Sc2MgO4 (R3m), pressurized to 10 GPa
functional: HSE06
theoretical minimum vertical band gap: 5.038 eV